Calculated properties

| Crystal | System | Theory | Kinetic energy of the struck atom (at 2.8 fs) [eV] | Kinetic energy of the struck atom (at 3.5 fs) [eV] | Kinetic energy of the struck atom (at 5.65 fs) [eV] | Kinetic energy of the struck atom (at 7.92 fs) [eV] | Kinetic energy of the struck atom (at 12.22 fs) [eV] | Kinetic energy of the struck atom (at 17.85 fs) [eV] |
|---|---|---|---|---|---|---|---|---|
| Si2N2O (disilicon dinitride oxide) | N primary knock-on atom (PKA), Si2N2O-type structure (a > b > c), 3 Si neighbours, 200 atoms, 0 K, knock-on launched ≈3° from [-100], 76° off the nearest bonded-neighbour direction, 0.2 Å impact parameter with the N atom 3.9 Å ahead, single 18.8 eV recoil | r2SCAN molecular dynamics | 17.37 | 16.74 | 14.46 | 11.61 | 6.41 | 3.49 |